[DFT-r2SCAN] Bi3MnFeSb3O14 (R-3m) (remark: not the ground state): formation energy = -1.57 eV/atom
[DFT-PBEsol] Ta2As2SO (P-1): formation energy = -0.94 eV/atom
[DFT-r2SCAN] silver manganese vanadium sulfide (Ag3Mn3VS8) (R-3m): formation energy = -0.71 eV/atom
[DFT-HSE06] AgPbOBr (P4/nmm) (remark: doubtful: it includes the strain energy of another functional's geometry): formation energy = -0.75 eV/atom
[SCAN] Zr6RuSi2 (P-62m) (remark: doubtful: it includes the strain energy of another functional's geometry): formation energy = -0.63 eV/atom
[r2SCAN+rVV10] MoSnSSe3 (Cm): formation energy = -0.44 eV/atom
[RPA@PBEsol] intermetallic CoCu3Al (I4mm) (remark: doubtful: it includes the strain energy of another functional's geometry): formation energy = -0.01 eV/atom
[MACE-MPA-0 (machine-learned potential)] barium scandium bismuth oxide (Ba2ScBiO6) (R-3): formation energy = -2.56 eV/atom
[vdW-DF-cx] intermetallic Ag8Ni (I4/mmm): formation energy = 0.09 eV/atom
[DFT-PBEsol] aluminum tantalate (AlTaO4) (Cmc21): formation energy = -2.79 eV/atom
[WC] Ti2FeIr2PdAl2 (P-4m2) (remark: doubtful: it includes the strain energy of another functional's geometry): formation energy = -0.83 eV/atom
[DFT-r2SCAN] lead magnesium sulfide (Pb3MgS4) (Pmm2): formation energy = -0.85 eV/atom
[HSE06+D3(BJ)] ordered HfSe1.75Te0.25 (P3m1): formation energy = -1.46 eV/atom
[DFT-r2SCAN] intermetallic SrCd2Hg6 (Immm): formation energy = -0.18 eV/atom
[DFT-r2SCAN] Ti3Co4Ag (R-3m): formation energy = -0.14 eV/atom
[DFT-r2SCAN] Y2ZrCu6 (P6/mmm): formation energy = -0.17 eV/atom
[rSCAN] magnesium lithium tin sulfide (MgLi2SnS4) (P-42m) (remark: doubtful: it includes the strain energy of another functional's geometry): formation energy = -1.23 eV/atom
[SevenNet-l3i5 (machine-learned potential)] intermetallic TaIr2 (Fd-3m): formation energy = -0.27 eV/atom
[PET-MAD-S 1.6+D3(BJ) (machine-learned potential)] ordered SiS0.5Se1.5 (C2/m), 0% unlike-species pairs, C2/m ordering: formation energy = -0.58 eV/atom
[AM05] silver cadmium aluminum telluride (AgCd2AlTe4) (I-42m): formation energy = -0.27 eV/atom
[SevenNet-l3i5 (machine-learned potential)] ZrMn2P2 (I4/mmm) (remark: doubtful: it relaxed to a cell whose proportions differ from the given one's by over 8%): formation energy = -0.87 eV/atom
[DFT-HSE06] Cs2Sn2STe2 (C2/m): formation energy = -0.70 eV/atom
[MACE-MPA-0 (machine-learned potential)] L10 iron palladium: formation energy = -0.05 eV/atom
[DFT-PBEsol] Li5PSe (P4/mmm): formation energy = -0.90 eV/atom
[SevenNet-l3i5 (machine-learned potential)] SnSi4CGe4 (I-4m2): formation energy = 0.20 eV/atom
[PET-OMat-S (machine-learned potential)] cerium cobalt arsenide (CeCoAs2) (P4/nmm): formation energy = -0.85 eV/atom
[DFT-r2SCAN] AgCuHgGeSe4 (Aem2): formation energy = -0.23 eV/atom
[r2SCAN+D4+SOC] C2H12In2N2 (P21/c): formation energy = -0.02 eV/atom
[DFT-PBEsol] Pb3BeS2Se2 (R3m): formation energy = -0.40 eV/atom
[DFT-r2SCAN] V4C2GaSn (P-6m2): formation energy = -0.49 eV/atom
[DFT-HSE06] Lu2GeSe (R-3m): formation energy = -1.46 eV/atom
[DFT-HSE06] scandium copper sulfide (Sc2Cu2S5) (P42/m): formation energy = -1.02 eV/atom